First-principles data

[r2SCAN] titanium trialuminide (TiAl3) (I4/mmm), Sb replacing Al, most stable of the symmetry-inequivalent sites: Bader charge on Sb = -1.73 e, μ(Sb) = 0 Bohr magnetons, relaxation volume ΔV_rel = 6.2 Å3, minimum Sb-Al distance = 2.80 angstrom, minimum Sb-Ti distance = 2.86 angstrom
[HSE06] corundum (alumina), defect pair of Zn replacing Al and interstitial H, charge +2, spin 1, about C1 symmetry, nucleus: O with 3 Al at 1.91 to 2.00 Å, with the most spin: atomic p spin population ρ_p (PAW sphere) = 0.657 electrons
[HSE06 ΔSCF on r²SCAN+rVV10 geometries] bare hexagonal La2O3(0001) surface, Cl atom (bonded to 3 La of the surface) of reacted Si2Cl6 (split into Cl4Si2 (on La and O) and 2 × Cl (on La)), coverage = 0.83/nm2 (remark: its lab check passed, but had no case like this; other products may be lower; a little less sure, as it converged slowly): Cl 2p3/2 binding energy (referenced to the vacuum level of the adsorbate-free surface, calibrated to one measured line) = 202.45 eV
[HSE06] monoclinic zirconia (P21/c), defect pair of N replacing O and Nb replacing Zr, ground-state configuration in each charge state (remark: its two charges lie on unlike sites or axes; not checked against measurements): (0/-1) level relative to the valence band maximum = 4.29 eV, linear pressure coefficient of ε(0/-1) − E_VBM = 17 meV/GPa, pressure coefficient of the (0/-1) transition level relative to the conduction band, as depth below the CBM = -20 meV/GPa
[r²SCAN on r²SCAN+rVV10 geometries] α-cristobalite-type SiO2(101) with a surface OCH3 concentration of 4.9 × 10¹⁸ m⁻², reacted AlCl3 (split into AlCl2 (on O) and CH3Cl (with CH3 from the slab, with no bond to the surface)), coverage = 0.61/nm2 (remark: other products may be lower): adsorbate-induced vacuum level shift relative to the adsorbate-free surface = 0.63 eV
[r²SCAN+rVV10] AlN (wurtzite), Zn content 16.7% and Ti content 16.7% of cation sites, (0001) film, +2% biaxial strain, Al32Zn8Ti8N48 SQS cell, homogeneous polarization switching via the h-BN-like structure: transition-state volume per cation = 19.85 Å3, c/a at the transition state = 1.365, calculated band gap (at the transition state) = 0.38 eV
[HSE06 on r²SCAN geometries] amorphous In-Ga-Zn-O (In:Ga:Zn = 2:1:2), O atom (neighbours Ga at 1.89 Å (which has 5 O), Zn at 2.07 Å (3 O), Zn at 2.07 Å (4 O), Zn at 2.12 Å (5 O), Zn at 2.32 Å (4 O); 3.16 Å from the defect) at an O vacancy (charge 0; the missing O was bonded to 1 Ga and 3 Zn; nearest metals Zn at 1.2 Å, Ga at 1.9 Å, Zn at 2.3 Å, Zn at 2.6 Å and Zn at 3.6 Å) (remark: such values missed their lab check; a learned potential made the glass): ¹⁷O quadrupolar coupling constant C_Q = -3.03 MHz, electric-field-gradient (EFG) asymmetry η = 0.68
[harmonic transition-state theory on RPBE//rev-vdW-DF2] reaction Cu(hfac)* → Cu* + hfac* on Al/Cu-terminated η2-CuAl(001) (axes b < c < a), hfac: hexafluoroacetylacetonate: log₁₀ of the forward rate constant k_f (s⁻¹) at 200 °C = 5.6, log₁₀ of the forward rate constant k_f (s⁻¹) at 300 °C = 6.8, log₁₀ of the forward rate constant k_f (s⁻¹) at 400 °C = 7.7, common logarithm of the rate constant of the back reaction in s⁻¹ per site, at 300 °C and unit coverages = 6.7
[ωB97M(2) with measured sublimation enthalpies and rev-vdW-DF2's formation energy of the solid] reaction Sc(Me-amd)Cp2(g) + 27/5 Al(CH3CH(CH2)CH3)3(g) → Al3Sc(s) + 12/5 AlCp(g) + 81/5 CH3C(CH2)CH3(g) + 2 HCN(g) + 53/5 H2(g), Me-amd: N,N'-dimethylacetamidinate (remark: the same calculation in ωB97M-V missed its lab check): enthalpy change of the reaction at 298 K = 18.22 eV
[HSE06 on r²SCAN+rVV10 geometries] Sn-substituted Pbca Hf0.5Zr0.5O2 (antipolar orthorhombic), Sn/(all cations) = 6.25%, Hf15Zr15Sn2O64 SQS supercell, one configuration, matched to the polar phase's (001) plane at 0% biaxial strain, own lowest-energy orientation (remark: not checked against measurements): calculated band gap (counting any defect levels) = 5.47 eV
[r2SCAN] amorphous In-Ga oxide (In:Ga = 1:5), O atom (bonded to 3 Ga at 1.84 to 2.08 Å) (the higher in coupling of 2 such), defect-free, quenched sample 8 (remark: such values missed their lab check; a learned potential made the glass): ¹⁷O quadrupolar coupling constant C_Q = 5.09 MHz, electric-field-gradient (EFG) asymmetry η = 0.31
[r²SCAN on r²SCAN+rVV10 geometries] non-crystalline Sc2O3, one Ar atom, at one cell's bottleneck, in a ring of 4 Sc and 4 O atoms, centred 1.98 Å from the nearest atom of the undisturbed glass, closest contact Ar to O 2.38 Å (remark: not checked against measurements; a learned potential made the glass; bonds of the glass change; a lower path may be missing): permeation activation energy E_P (maximum along the most favorable pathway through the glass, measured from the free gas) = 5.52 eV, migration barrier from the lowest-energy site to the highest saddle point on the most favorable path through the glass = 3.28 eV